## amorphous InGaZnO4, O atom (neighbours Ga at 1.81 Å (which has 4 O), Zn at 1.93 Å (5 O), Zn at 2.01 Å (3 O); 2.6 Å from the defect) at interstitial H (charge -1; as H on metal; nearest metals Zn at 1.6 Å, Zn at 1.8 Å, Ga at 2.6 Å, Zn at 2.7 Å and In at 3.2 Å)
LAK ΔSCF on r2SCAN geometries results
remark: not checked against measurements; a learned potential made the glass; usually not the lowest form at this charge; without the cell's charged background, about 0.2 eV higher per unit of positive charge
O 1s core-level binding energy shift relative to the O average in the defect-free film: -0.78 eV

## bare Mo(110), O atom (bonded to Mo, and to 3 Mo of the surface) of intact adsorbed MoO2Cl2, coverage 0.89 per nm²
RPBE ΔSCF on r2SCAN+rVV10 geometries results
remark: not checked against measurements; partly dissociated, with a bond stretched by over 18%; at best metastable, as a reacted form is lower
O 1s core-level shift (CLS) from O bound to Mo in gas-phase MoO2Cl2 after conversion to the vacuum scale by adding the adsorbate-free surface's work function: -2.94 eV

## a-Al2O3-coated a-SiO2, O atom (bonded to 1 Si at 1.66 Å and 2 Al at 1.90 to 1.92 Å; 2.4 Å from the defect's centre; 0.2 Å into the amorphous SiO2 from the interface) at an O vacancy (charge 0; 1.2 Å into the amorphous Al2O3 from the interface) in a stack
PBEsol ΔSCF on HSE06 geometries results
remark: atoms' shifts narrowly missed their lab check; one small model of the interface; includes this model's interface dipole
O 1s binding energy shift relative to the average inside the defect-free amorphous Al2O3: 0.30 eV
O 1s initial-state shift with respect to the average binding energy in the interior of the amorphous Al2O3 without the defect: 0.36 eV
core-hole relaxation contribution to the O 1s chemical shift vs. the defect-free a-Al2O3 interior average: -0.06 eV

## cubic BN, O_N-C_B associate, charge 0, atom: O with 3 B at 1.51 Å, part of the defect
PBEsol ΔSCF on r2SCAN geometries results
remark: such values missed their lab check
ΔE_B(O 1s) relative to O_N (q = +1): -2.10 eV

## β-Ga2O3 in C2/m, monoclinic, Zr_Ga defect, charge +1, on the Ga site with 6 O at 1.94 to 2.07 Å, atom: O with 2 Ga at 1.86 to 1.98 Å and 1 Zr at 2.02 Å, 2.0 Å from the defect
PBEsol ΔSCF on r2SCAN geometries results
remark: such values missed their lab check
oxygen 1s core-electron binding energy minus its value at the same site in the defect-free lattice: 0.59 eV
O 1s XPS chemical shift vs. the mean of all oxygen sites in the defect-free crystal: 0.37 eV

## amorphous Al2O3 on monolayer MoS2, O atom (bonded to 2 Al at 1.68 to 1.72 Å with an angle of 119°; 3.1 Å from the defect's centre; 2.1 Å into the amorphous Al2O3 from the interface) at an O dangling bond (backed by two Al) with added H (charge 0; 1.7 Å into the amorphous Al2O3 from the interface) in a stack
HSE06 ΔSCF on HSE06+D3(BJ) geometries results
remark: atoms' shifts narrowly missed their lab check; one small model of the interface; includes a wider rearrangement of the stack
defect-induced shift in the O 1s binding energy of the same atom: -2.09 eV

## amorphous indium gallium zinc oxide with an atomic ratio of In:Ga:Zn = 3:1:1, O atom (neighbours Ga at 1.94 Å (which has 4 O), In at 2.07 Å (4 O), In at 2.19 Å (6 O), In at 2.30 Å (6 O)), defect-free, quenched sample 2
r2SCAN ΔSCF results
remark: not checked against measurements; a learned potential made the glass
O 1s core-level binding energy shift relative to the O average in the defect-free film: 0.94 eV

## amorphous In-Ga-Zn oxide (In:Ga:Zn = 10:1:1), O atom (of a hydroxyl; neighbours In at 2.13 Å (which has 6 O), In at 2.25 Å (6 O), In at 2.34 Å (6 O); H at 1.008 Å; 1.01 Å from the defect) at interstitial H (charge +1; as a hydroxyl; nearest metals Zn at 2.2 Å, In at 2.6 Å, In at 2.7 Å, In at 2.8 Å and In at 2.9 Å)
LAK ΔSCF on r2SCAN geometries results
remark: a learned potential made the glass; without the cell's charged background, about 0.2 eV higher per unit of positive charge
O 1s core-level binding energy shift relative to the O average in the defect-free film: 1.60 eV